Simulation summary

reaction Ni(tmeda)Cl* → NiCl* + tmeda* on Al-terminated Ni2Al3(10-11), tmeda: tetramethylethylenediamine
functional: rev-vdW-DF2
remark: this method missed its lab check; the saddle is mainly another motion than the bond's breaking
transition-state energy relative to the adsorbed reactant: 0.62 eV